crystal & space group & theory & result & observed \\
\hline
triclinic AuBr3Lu2O2 & P-1, No. 2 & DFT-HSE06 & calculated direct band gap 3.92 eV & - \\
cubic Cu3NaS4Zr & P-43m, No. 215 & DFT-HSE06 & calculated direct band gap 3.17 eV & - \\
cubic cesium zirconium iodide & Fm-3m, No. 225 & DFT-HSE06 & calculated direct band gap 2.61 eV & - \\
ferroelectric potassium dihydrogen phosphate & - & DFT-HSE06 & calculated direct band gap 7.56 eV & KH2PO4 (I-42d): band gap = 6.95 eV (298 K) \\
LiAuS2 & C2/m & HSE06+D3 & calculated direct band gap 1.46 eV; mass per unit volume 6.03 g/cm³; decomposition energy ΔEd (compound minus competing phases) 94 meV per atom & - \\
K3Nb(O2)4 & I-42m & DFT-HSE06 & calculated direct band gap 4.77 eV & - \\
cubic Cl6K3Y & Fm-3m, No. 225 & DFT-HSE06 & calculated direct band gap 5.95 eV & - \\
rhombohedral AlLi6O6Y & R3, No. 146 & DFT-HSE06 & calculated direct band gap 6.35 eV & - \\